Simulation summary

HSE predicts that AlVO4 (C2/m) (remark: without LO-TO splitting) has a highest phonon wavenumber at q = 0 (without LO–TO splitting) of 1034 cm^-1. MACE-MPA-0 (machine-learned potential) gives K2NiF4-type MgRb₂F₄ (+3% uniaxial strain parallel to [100]) (remark: without LO-TO splitting) a highest phonon wavenumber at q = 0 (without LO–TO splitting) of 415 cm^-1. r²SCAN predicts that TaRhCo4 (F-43m) (remark: without LO-TO splitting) has a highest phonon wavenumber at q = 0 (without LO–TO splitting) of 352 cm^-1. PET-MAD-S 1.6 (machine-learned potential) predicts that PbIn₂MgCl₆ (R3) (remark: without LO-TO splitting) has a highest phonon wavenumber at q = 0 (without LO–TO splitting) of 267 cm^-1. r²SCAN predicts that Pd₅FeCo₂ (I4/mmm) (remark: without LO-TO splitting) has a highest phonon wavenumber at q = 0 (without LO–TO splitting) of 231 cm^-1. HSE gives MgWRh2 (P4/mmm) (+4.5% biaxial strain in the (100) plane, other dimensions held) (remark: without LO-TO splitting) a highest phonon wavenumber at q = 0 (without LO–TO splitting) of 214 cm^-1. GGA-PBEsol gives GaCuNiLa (R3m) (remark: without LO-TO splitting) a highest phonon wavenumber at q = 0 (without LO–TO splitting) of 237 cm^-1. PET-MAD-S 1.6 (machine-learned potential) predicts that Cd₂Pt₃ (P-3m1) (remark: without LO-TO splitting) has a highest phonon wavenumber at q = 0 (without LO–TO splitting) of 187 cm^-1. SevenNet-l3i5 (machine-learned potential) gives Cu₃PSe₄ (P-43m) (biaxially strained by -1% in the (001) plane) (remark: without LO-TO splitting) a highest phonon wavenumber at q = 0 (without LO–TO splitting) of 275 cm^-1. WC predicts that CaCl2-type PtO₂ (-4.5% uniaxial strain parallel to [001]) (remark: without LO-TO splitting) has a highest phonon wavenumber at q = 0 (without LO–TO splitting) of 705 cm^-1. Experimentally, unstrained PtO2 (α, P-3m1) has a highest zone-centre phonon of 560 cm⁻¹ (Eg, highest of Raman-active modes only, Raman scattering). r²SCAN predicts that MgZn4S5 (I-4m2) (remark: without LO-TO splitting) has a highest phonon wavenumber at q = 0 (without LO–TO splitting) of 411 cm^-1. HSE gives ordered In₀.₆Al₀.₄P₀.₄Sb₀.₆ (R3m) (remark: without LO-TO splitting) a highest phonon wavenumber at q = 0 (without LO–TO splitting) of 424 cm^-1. r²SCAN predicts that GaScSb₂S₆ (Pm) (remark: doubtful: it relaxed to a cell whose proportions differ from the given one's by over 8%; without LO-TO splitting) has a highest phonon wavenumber at q = 0 (without LO–TO splitting) of 388 cm^-1. PET-OMat-S (machine-learned potential) predicts that HfSe (I41md) (remark: without LO-TO splitting) has a highest phonon wavenumber at q = 0 (without LO–TO splitting) of 221 cm^-1. SevenNet-0 (machine-learned potential) gives BiAgNa₂ (Cmcm) (remark: without LO-TO splitting) a highest phonon wavenumber at q = 0 (without LO–TO splitting) of 169 cm^-1. SevenNet-0 (machine-learned potential) predicts that CaF2-type Ga₂Pt (+2% uniaxial deformation along [001], cell otherwise fixed) (remark: without LO-TO splitting) has a highest phonon wavenumber at q = 0 (without LO–TO splitting) of 133 cm^-1.